DFT results

Task: estimate the r2SCAN+SOC result for trigonal Be₃Se₄Sn₃Te₂ (P3m1, no. 156).
Answer: average volume per atom 29.1 Å^3/atom

Task: estimate the SevenNet-l3i5 (machine-learned potential) result for La2Rh4CuNiB2 (I4/mmm).
Answer: average volume per atom 15.3 Å^3/atom

Task: estimate the HSE result for monoclinic AsCa₃F₃ (P2₁/m, no. 11) (remark: without LO-TO splitting).
Answer: maximum zone-center phonon frequency (no LO-TO splitting) 446 1/cm

Q: What does HSE give for hexagonal Hf₄N₂SZn (P6̄m2, no. 187) (remark: doubtful: it includes the strain energy of another functional's geometry)?
A: The ΔE_f is -1.29 eV atom⁻¹.

Task: estimate the HISS result for rhombohedral BrIN₂Sr₄ (R3̄m, no. 166).
Answer: average volume per atom 25.4 Å^3/atom

Q: What does HSE give for AlB2-type scandium diboride (+1.6% biaxial strain parallel to (0001), zero out-of-plane strain)?
A: The average DOS within approximately ±0.2 eV of the Fermi level is 0.218 states/eV per atom, the mean Fermi speed is 7.405 10⁵ m/s, the E(ε) − E(0) is 8.992 meV per atom and the average in-plane stress (tensile positive) is 8.739 GPa.

Q: What does PET-OMat-S (machine-learned potential) give for Ba2CdBi2 (Cmc21)?
A: The average volume per atom is 41.3 Å^3/atom.

Task: estimate the HISS result for rhombohedral manganese(II) metasilicate (R3̄, no. 148) (+0.8% biaxial strain parallel to (0001)).
Answer: theoretical E_gap 6.52 eV